With sX-LDA, we obtain for the (001) surface of K2NiF4 (space group I4/mmm) (6.5 Å film) (remark: not the ground state) a maximum local spin moment of 1.856 μB.
With r2SCAN, we obtain for VW2Si6(001) surface (space group C222, orthorhombic) (19.3 Å film) an electron work function of 4.30 eV.
Calculations on Ta3NbV6Si6 (space group Amm2, orthorhombic) with PBEsol yield a bulk modulus B of 215 GPa.
Calculations on the (010) surface of Li2S (space group Pnma) (5.6 Å film) with HISS yield a calculated band gap of 4.42 eV.
Calculations on BaMgAuZn (space group R3m) with PBEsol yield a bulk modulus B of 41 GPa.
Calculations on YScPt2Ag2 (space group Pm, monoclinic) with HSE12+SOC (remark: doubtful: it includes the strain energy of another functional's geometry) yield a ΔE_mix vs. Cmcm YPtAg and Cmcm ScPtAg of 18.95 meV atom⁻¹.
With HISS, we obtain for HCoO2(11-20) surface (space group R-3m, rhombohedral) (11.4 Å film) an ionization potential of 7.16 eV.
With PET-MAD-S 1.6 (machine-learned potential), we obtain for Sn5SSe4(001) surface (space group I4/mmm, tetragonal) (14.8 Å film) a surface energy per unit area of 0.24 J/m2.
With optB86b-vdW, we obtain for MgLaIrSi2(100) surface (space group I-4m2, tetragonal) (6.2 Å film) a density of states N(E) averaged over approximately E_F ± 0.2 eV of 0.613 states/eV per atom.
Calculations on the (100) surface of YAgS2 (space group C2/m) (13.0 Å film) with HSE06 yield a mean nearest-neighbour (NN) spacing of 2.560 Å, a vertical distance between the film's topmost and bottommost nuclei of 11.50 Å and a minimum nearest-neighbour distance of 2.486 Å.
With HSE06, we obtain for Ba3LaO4(100) surface (space group I4/mmm, tetragonal) (10.7 Å film) (remark: doubtful: it includes the strain energy of another functional's geometry) a surface energy per unit area of 0.28 J/m2.
With LDA, we obtain for a neutral La self-interstitial (La_i) in SrLa2Bi9 (space group P4/mmm, tetragonal) (24-atom cell) (remark: doubtful) a density of states N(E) averaged over approximately E_F ± 0.4 eV of 0.495 states/eV per atom.